When Bi on Hf's site in monoclinic HfO2 (P21/c) (net spin 0 μB at charge +1 and 1 μB at charge 0) is calculated with DFT-HSE06 (remark: one charge is never the lowest (negative U); such values missed their lab check), the Franck–Condon relaxation energy in charge state +1 after a vertical transition from charge state 0 is 1.05 eV, the Huang–Rhys factor in charge state +1, starting from the geometry of charge state 0 is 18, the effective vibrational energy ħΩ of the charge +1 state along the +1/0 configuration coordinate is 54 meV, the Franck–Condon relaxation energy in charge state 0 after a vertical transition from charge state +1 is 1.15 eV, the Huang–Rhys factor in charge state 0, starting from the geometry of charge state +1 is 20 and the effective vibrational energy ħΩ of the charge 0 state along the +1/0 configuration coordinate is 52 meV.

When the reaction Co(Me-amd)2* + H* → Co(Me-amd)* + HMe-amd* on Si-terminated CoSi2(111) (HMe-amd: N,N'-dimethylacetamidine, Me-amd: N,N'-dimethylacetamidinate) is calculated with optB88-vdW//rev-vdW-DF2 (remark: the same calculation in rev-vdW-DF2 missed its lab check), the activation barrier with respect to the separately adsorbed reactants is 0.83 eV.

When Sn(NEtMe)4 adsorbed on hydroxylated α-Al2O3(0001), with 15.3 bridging OH per nm² (0.73 intact molecules per nm²) is calculated with r²SCAN+rVV10, the Bader charge on the adsorbate (net, positive for electron loss) is 0.01 e and the VL shift upon adsorption is 0.05 eV.

When the gas-phase dissociation BBr3(OMe2)⁻ (in loosely held pieces) → BBr2(OMe2)⁻ (as loosely held pieces) + Br is calculated with ωB97M-V//ωB97X-D3(BJ) (remark: not checked against measurements), the ΔE of dissociation at 0 K is 4.90 eV.

When gaseous MoCl4(OiPr)⁺ (cation of: tetrachloro(isopropoxo)molybdenum) is calculated with ωB97M-V//ωB97X-D3(BJ) (remark: the ion is at best metastable), the ground-state multiplicity is 1.

We ran rev-vdW-DF2 on the elementary step SiH₂OC(CH₃)(CHC(CH₃)(O))* → SiHOC(CH₃)(CHC(CH₃)(O))* + H* over the Mo(321) slab (remark: this method missed its lab check) and found that its activation barrier relative to the adsorbed reactant is 0.14 eV.

When the ionization equilibrium [VO₂F(OH)]⁻ ⇌ H⁺ + [VO₃F]²⁻ in water is calculated with ωB97M-V/C-PCM//B3LYP-D4 with no outer waters and a literature proton hydration energy (remark: the same calculation in ωB97M-V/SMD missed its lab check), the acid dissociation constant (pKa) at 25 °C is 18.0.

When the water-solvated [Mg(C₂O₄)(H₂O)₄] complex (octahedral, singlet, ligand bound by 2 carboxyl O; ligand, in any protonation state: oxalate) is calculated with ωB97M-V/SMD//B3LYP-D4 with no outer waters, the Wiberg bond index between Mg and the carboxyl O of the ligand is 0.10 and the Wiberg bond index for Mg–O(aqua) is 0.09.

When an O atom (bonded to 2 Si at 1.63 to 1.66 Å with an angle of 130°; 3.4 Å from the defect's centre; 0.8 Å into the amorphous SiO2 from the interface) at a Si dangling bond (backed by three Si) (charge 0; spin moment 1 μB; 0.9 Å into the Si from the interface) in a stack of Si(001) with an overlayer of SiO₂ (model 3) is calculated with PBEsol ΔSCF on HSE06 geometries (remark: atoms' shifts narrowly missed their lab check; one small model of the interface; the mean of any spin-split line), the change in the same atom's O 1s binding energy on introducing the defect is -0.02 eV.

We ran DFT-r2SCAN on Wᵢ diffusion in gallium nitride GaN (path: the lowest for long-range travel within one plane, charge +3) (remark: a rival form or path lies close; the supercell may bias an open shell's anisotropy; it may have changed its form; not checked against measurements) and found that its migration energy at -2% biaxial strain in the (001) plane is 1.385 eV.

We ran scalar-relativistic r²SCAN on the gallium–yttrium neutral-atom pair in isolation (energetically most favorable electronic state identified) and found that its energy of the next electron configuration found above the lowest at 1.2 Å separation is 0.73 eV, its energy of the next electron configuration found above the lowest at 1.3 Å separation is 0.83 eV, its energy of the next electron configuration found above the lowest at 1.4 Å separation is 0.80 eV, its energy of the next electron configuration found above the lowest at 1.5 Å separation is 0.68 eV, its energy of the next electron configuration found above the lowest at 1.6 Å separation is 0.51 eV and its energy of the next electron configuration found above the lowest at 1.8 Å separation is 0.09 eV.

When the gas-phase ligand substitution of RhCl(PF₃)₂ with SiH₃N(CH₃)₂, giving Rh(N(CH₃)₂)(PF₃)₂ and releasing SiH₃Cl is calculated with collision-limit rate theory on r²SCAN-D4//ωB97X-D3(BJ) (remark: not checked against measurements; no saddle was found, and the real rate may be far lower), the upper limit to log₁₀ k at 100 °C (high-pressure limit, k in cm³ molecule⁻¹ s⁻¹) is -11.8, the upper limit to log₁₀ k at 200 °C (high-pressure limit, k in cm³ molecule⁻¹ s⁻¹) is -11.5, the upper limit to log₁₀ k at 300 °C (high-pressure limit, k in cm³ molecule⁻¹ s⁻¹) is -11.4 and the upper limit to log₁₀ k at 400 °C (high-pressure limit, k in cm³ molecule⁻¹ s⁻¹) is -11.2.